DFT results

double perovskite Bi2MnNiO6 in P21/c, neutral interstitial fluorine atom, 40 atoms per supercell
functional: DFT-PBEsol
M_tot per cell: 19 μ_B
maximum site-projected spin moment: 2.568 μ_B

Ti10Si7 in P-31m, arsenic substitutional on silicon (12-fold site), site fraction 1/14
functional: DFT-r2SCAN
lattice parameter a: 7.559 Å
cell parameter along the c axis: 5.220 Å
average bond length at the dopant site (12 nearest neighbors): 2.808 Å
relative change in volume per atom: 0.125 %

YSc6InN8 in P4/mmm, neutral scandium monovacancy (site 2 of 3), 32 atoms per supercell
functional: CAM-B3LYP
remark: doubtful: the moment doesn't fit the electron count, so bands are partly filled on this k-mesh
calculated largest gap near E_F: 1.249 eV
calculated E_LUMO − E_HOMO: 0.000 eV
M_tot per cell: 0.750 μ_B
maximum site-projected spin moment: 0.186 μ_B

SnPt3Se8 in C2/m, neutral native platinum interstitial, 24-atom cell, chemical potentials of the pure elements
functional: r2SCAN+SOC
remark: doubtful: it includes the strain energy of another functional's geometry
formation energy E_f: 1.4 eV